DFT results

chromium hafnium nitride CrHf2N4 in Pbam | DFT-r2SCAN | total magnetic moment per atom: 0.29 μB per atom
chalcopyrite AlCuTe2 | r2SCAN+rVV10 | area-averaged γ of the equilibrium crystal shape (ECS): 0.55 J m⁻² | relative area of the most exposed facet family in the Wulff construction: 44 % | flatness of the minimum-surface-energy crystal shape: 1 | elongation of the Wulff shape: 1.18 | sphericity of the Wulff shape: 0.93 | formation energy at a particle size of 5 nm: -0.276 eV/atom
Ni-Cu-Zn compound Ni5Cu2Zn6 in I-43m, (3 2 1) surface, non-spin-polarized | DFT-r2SCAN | E_surf: 1.68 J m⁻²
lanthanum nickel germanide LaNi3Ge3 in C2/m, (1 1 3) surface | DFT-r2SCAN (remark: on (113), with the saddle 0.30 eV below the gas) | r2SCAN activation energy for H2O dissociation from the gas phase: 0.00 eV
AgCu2SbSe4 in I-42m | DFT-r2SCAN | incompressibility: 59 GPa
Ni3Cu2 in R-3m | DFT-r2SCAN | volumetric mass density: 9.28 g/cm³ | energy relative to competing phases: 20 meV/atom | cohesive energy per atom: 4.33 eV/atom | N(EF): 0.67 per eV per atom
potassium zinc phosphide KZnP in P63/mmc | DFT-HSE06 | calculated smallest direct band-gap energy Eg,dir: 1.67 eV
hexagonal FeBaO3 | r2SCAN+U | calculated band gap: 0.00 eV
lithium zirconium nitride Li2Zr5N6 in R-3m | DFT-r2SCAN | calculated band gap: 0.00 eV
Cr3B7O13Br in F-43c | r2SCAN+U | E_form: -2.46 eV/atom
TiHf23O24N16 in Pmm2 | r2SCANh | total magnetic moment per atom: 0.00 μB per atom
ZnMgPN3 in Cc | DFT-r2SCAN | volumetric mass density: 4.24 g/cm³ | energy relative to competing phases: -1 meV/atom | cohesive energy per atom: 4.32 eV/atom